Simulation summary

SrBaHf2O6 (Cmmm), on the lattice of SrBaTi2O6 by r²SCAN => hole effective mass (harmonic mean over directions) 0.570 m₀